Calculated properties

Q: What does PBEsol + Landauer transport give for C-decorated Σ5 (210)[001] symmetric tilt GB in face-centred cubic Rh (interstitial, 1.24 solute atoms/nm²) (remark: the same calculation in r2SCAN missed its lab check on pure metals' clean boundaries)?
A: The specific resistance added to the clean boundary's is 0.020 fΩ m², the specific resistance is 0.338 fΩ m², the mean electron reflection probability is 44.2 % and the Landauer conductance per area is 1.306 ×10¹⁵ S/m².